First-principles data

r2SCAN gives orthorhombic BaY₂GeN₄ [No. 63] a mean phonon frequency ⟨ω⟩ for Ba atoms of 103 cm^-1, a mean phonon frequency ⟨ω⟩ for Y atoms of 186 cm^-1, a mean phonon frequency ⟨ω⟩ for Ge atoms of 258 cm^-1 and a mean phonon frequency ⟨ω⟩ for N atoms of 433 cm^-1. r2SCAN gives rhombohedral In₆TeO₁₂ [No. 148] (at 300 K) a phonon frequency below which 50% of the heat is carried for a grain size of 100 nm of 66 cm^-1 and a phonon frequency below which 90% of the heat is carried for a grain size of 100 nm of 199 cm^-1. r2SCAN predicts that monoclinic Cs₂IrTe₃O₁₂ [No. 12] (at 300 K) has a frequency at which the normalised accumulated lattice thermal conductivity reaches 50% of 46 cm^-1 and a frequency at which the normalised accumulated lattice thermal conductivity reaches 90% of 176 cm^-1. r2SCAN+U and HSE06 gives YVF6 [Fm-3m] (remark: has imaginary modes) a static k value of 5. r2SCAN + spin-orbit coupling gives valence-band holes in orthorhombic Sr₃GeO [No. 74] (remark: The undoped crystal's own electrons and holes change the coefficient by 10 μV/K or more up to 10¹⁸ per cm³ at 600 K and up to 10¹⁹ at 900 K, and the second set's often at heavier doping and lower temperature too. Those values hang on the gap, and on giving electrons and holes the same relaxation time. r2SCAN usually makes a gap too narrow. HSE06 gives these bands a gap of 0.56 eV) a Seebeck coefficient at 300 K and a carrier concentration of 1e+18 cm⁻³ of 322 μV K⁻¹, a Seebeck coefficient at 300 K and a carrier concentration of 1e+19 cm⁻³ of 168 μV K⁻¹, a Seebeck coefficient at 300 K and a carrier concentration of 1e+20 cm⁻³ of 77 μV K⁻¹ and a Seebeck coefficient at 300 K and a carrier concentration of 1e+21 cm⁻³ of 25 μV K⁻¹. r2SCAN predicts that monoclinic Y₂Fe₂Si₂C [No. 12] (remark: without LO-TO splitting) has a highest optical phonon frequency at Γ of 829 cm^-1. r2SCAN predicts that ZnBeO2 [I-42d] has a calculated VBM–CBM gap of 3.4 eV. r2SCAN predicts that Mg2SeS [I-42d] has a heat of formation of -1.6 eV/atom. r2SCAN predicts that cubic ordered Zr₀.₂₅Ti₀.₇₅N [No. 221] has a ħΩ_p of 7.6 eV, an rms Fermi velocity √⟨v_F²⟩ of 0.73 ×10⁶ m/s, a N(EF) for both spins of 0.42 per eV per atom, a dimensionless electron–phonon coupling (EPC) strength λ of 0.90, a transport electron-phonon coupling constant of 1.23 and a λtr-weighted median phonon energy of 23 meV. r2SCAN gives rhombohedral AgBi₂RuO₆ [No. 146] (at 300 K) a lattice thermal conductivity κL in the a direction of 1.2 W/m·K, a κ_lat (b axis) of 1.2 W/m·K and a phonon thermal conductivity parallel to c of 1.2 W/m·K. r2SCAN gives tetragonal Ag₂BeSnS₄ [No. 82] a stiffness coefficient c11 of 88.0 GPa, a stiffness coefficient c12 of 58.4 GPa, a stiffness coefficient c13 of 57.3 GPa, a stiffness coefficient c33 of 77.7 GPa, a stiffness coefficient c44 of 23.0 GPa and a stiffness coefficient c66 of 32.8 GPa. HSE06 + spin-orbit coupling gives tetragonal Bi₂Cu₂O₂TeS [No. 99] a Sa (undoped, 300 K) of 62 μV K⁻¹, a Sa (undoped, 600 K) of 38 μV K⁻¹, a Sa (undoped, 900 K) of 23 μV K⁻¹, a thermopower S (undoped, c direction, 300 K) of -476 μV K⁻¹, a thermopower S (undoped, c direction, 600 K) of -187 μV K⁻¹ and a thermopower S (undoped, c direction, 900 K) of -172 μV K⁻¹.